YScAl2O6 (space group I-42m); PBEsol; volume: 9.6 Å³/atom
KLaHfTiO<sub>6</sub> (space group F-43m, cubic), under 3 GPa; r²SCAN+rVV10 (remark: doubtful); mean electron effective mass: 0.65 m_e